First-principles data

When polar orthorhombic (Pca21) ZrO2 with Y on 6.25% of the cation sites and compensating vacancies on 1.56% of the O sites ((001) film at -1% biaxial strain, one quasi-random Zr30Y2O63 cell, single domain, axis 1 the long one and 3 along the polarization as counted from fluorite) is calculated with r2SCAN+rVV10 (remark: not checked against measurements), the elastic tensor component C44 is 83 GPa, the elastic tensor component C55 is 82 GPa and the elastic tensor component C66 is 120 GPa.

When Hf0.5Zr0.5O2 in the polar orthorhombic Pca2_1 phase (biaxially strained (+3%) (011) film, one Hf16Zr16O64 special quasi-random supercell, monodomain state, direction 1 the long axis and direction 3 the polar axis, with P measured from fluorite) is calculated with DFT (LDA) (remark: not checked against measurements), the elastic tensor component C44 is 86 GPa, the elastic tensor component C55 is 71 GPa and the elastic tensor component C66 is 116 GPa.

When HfO2:(Ca,Mo) in the polar Pca2₁ phase, on 6.25% and 6.25% of cation sites respectively (zero external stress, one Hf28Ca2Mo2O64 SQS supercell, one domain, index 1 for the long axis and 3 for the polar axis, pointing along P relative to fluorite) is calculated with r2SCAN+rVV10 (remark: not checked against measurements), the elastic tensor component C44 is 89 GPa, the elastic tensor component C55 is 86 GPa and the elastic tensor component C66 is 125 GPa.

When Cd-substituted polar orthorhombic Hf0.5Zr0.5O2 with Cd on 6.25% of cation sites and 3.12% of the O sites vacant to compensate it (zero external stress, one Hf15Zr15Cd2O62 SQS supercell, one domain, index 1 for the long axis and 3 for the polar axis, pointing along P relative to fluorite) is calculated with r2SCAN+rVV10 (remark: not checked against measurements), the elastic tensor component C44 is 81 GPa, the elastic tensor component C55 is 80 GPa and the elastic tensor component C66 is 110 GPa.

When HfO2 in the polar orthorhombic Pca2_1 phase ((101) thin film under -3% epitaxial strain, equal biaxial, single-domain, Cartesian 1 along the longest lattice vector, 3 along +P with fluorite as the zero of polarization) is calculated with DFT (PBEsol) (remark: not checked against measurements), the elastic tensor component C44 is 99 GPa, the elastic tensor component C55 is 102 GPa and the elastic tensor component C66 is 150 GPa.

When polar orthorhombic (Pca21) Hf0.25Zr0.75O2 with Ge on 6.25% of the cation sites (zero external stress, one Zr23Hf7Ge2O64 SQS supercell, one domain, index 1 for the long axis and 3 for the polar axis, pointing along P relative to fluorite) is calculated with r2SCAN+rVV10 (remark: not checked against measurements), the elastic tensor component C44 is 81 GPa, the elastic tensor component C55 is 66 GPa and the elastic tensor component C66 is 105 GPa.

We ran r2SCAN+rVV10 on polar orthorhombic (Pca21) ZrO2 with Ge on 6.25% of the cation sites (biaxially strained (+1%) (111) film, one Zr30Ge2O64 special quasi-random supercell, monodomain state, direction 1 the long axis and direction 3 the polar axis, with P measured from fluorite) (remark: not checked against measurements) and found that its elastic tensor component C44 is 78 GPa, its elastic tensor component C55 is 52 GPa and its elastic tensor component C66 is 92 GPa.

We ran DFT (PBEsol) on charge-compensated La/Ge co-doped polar orthorhombic ZrO2 (Pca2_1) with La on 12.5% and Ge on 6.25% of cation sites and vacancies on 3.12% of O sites (zero external stress, one Zr26La4Ge2O62 SQS supercell, one domain, index 1 for the long axis and 3 for the polar axis, pointing along P relative to fluorite) (remark: not checked against measurements; the polar phase is strongly distorted; a more distorted form of the stress-free polar phase is lower) and found that its elastic tensor component C44 is 54 GPa, its elastic tensor component C55 is 39 GPa and its elastic tensor component C66 is 73 GPa.

We ran hybrid DFT (HSE06) on Hf0.5Zr0.5O2:(Y,Ta) in the polar Pca2₁ phase, on 3.12% and 3.12% of cation sites respectively (zero external stress, one Hf15Zr15YTaO64 SQS supercell, one domain, index 1 for the long axis and 3 for the polar axis, pointing along P relative to fluorite) (remark: not checked against measurements) and found that its elastic tensor component C44 is 93 GPa, its elastic tensor component C55 is 85 GPa and its elastic tensor component C66 is 127 GPa.

We ran r2SCAN+rVV10 on Zr-doped o-HfO2 (Pca2₁) at 75% of the cation sites, with the dopants layered in successive adjacent cation planes perpendicular to a (fully relaxed Zr24Hf8O64 supercell, single-domain, x_1 along the long axis and x_3 along P, with P referenced to fluorite) (remark: not checked against measurements) and found that its elastic tensor component C44 is 91 GPa, its elastic tensor component C55 is 93 GPa and its elastic tensor component C66 is 131 GPa.

When polar orthorhombic (Pca21) ZrO2 with Ti on 6.25% of the cation sites ((111) film at -3% biaxial strain, one quasi-random Zr30Ti2O64 cell, single domain, axis 1 the long one and 3 along the polarization as counted from fluorite) is calculated with r2SCAN+rVV10 (remark: not checked against measurements), the elastic tensor component C44 is 89 GPa, the elastic tensor component C55 is 101 GPa and the elastic tensor component C66 is 138 GPa.

When polar orthorhombic (Pca21) ZrO2 with Yb on 6.25% of the cation sites and compensating vacancies on 1.56% of the O sites (stress-free, one quasi-random Zr30Yb2O63 cell, single domain, axis 1 the long one and 3 along the polarization as counted from fluorite) is calculated with hybrid DFT (HSE06) (remark: not checked against measurements), the elastic tensor component C44 is 83 GPa, the elastic tensor component C55 is 71 GPa and the elastic tensor component C66 is 108 GPa.

When Yb-substituted polar orthorhombic HfO2 with Yb on 18.8% of cation sites and 4.69% of the O sites vacant to compensate it (zero external stress, one Hf26Yb6O61 SQS supercell, one domain, index 1 for the long axis and 3 for the polar axis, pointing along P relative to fluorite) is calculated with r2SCAN+rVV10 (remark: not checked against measurements; the polar phase is strongly distorted; a more distorted form of the stress-free polar phase is lower), the elastic tensor component C44 is 61 GPa, the elastic tensor component C55 is 56 GPa and the elastic tensor component C66 is 87 GPa.

We ran DFT (PBEsol) on charge-compensated Gd/Si co-doped polar orthorhombic HfO2 (Pca2_1) with Gd on 12.5% and Si on 6.25% of cation sites and vacancies on 3.12% of O sites (zero external stress, one Hf26Gd4Si2O62 SQS supercell, one domain, index 1 for the long axis and 3 for the polar axis, pointing along P relative to fluorite) (remark: not checked against measurements; the polar phase is strongly distorted) and found that its elastic tensor component C44 is 60 GPa, its elastic tensor component C55 is 45 GPa and its elastic tensor component C66 is 80 GPa.

When polar orthorhombic (Pca21) HfO2 with uncompensated vacancies on 3.12% of the O sites (stress-free, Hf32O62 cell, single domain, axis 1 the long one and 3 along the polarization as counted from fluorite) is calculated with DFT (LDA) (remark: not checked against measurements), the elastic tensor component C44 is 95 GPa, the elastic tensor component C55 is 101 GPa and the elastic tensor component C66 is 144 GPa.

When Sc-substituted polar orthorhombic Hf0.5Zr0.5O2 with Sc on 6.25% of cation sites and 1.56% of the O sites vacant to compensate it (biaxially strained (0%) (001) film, one Hf15Zr15Sc2O63 special quasi-random supercell, monodomain state, direction 1 the long axis and direction 3 the polar axis, with P measured from fluorite) is calculated with DFT (PBEsol) (remark: not checked against measurements), the elastic tensor component C44 is 80 GPa, the elastic tensor component C55 is 81 GPa and the elastic tensor component C66 is 115 GPa.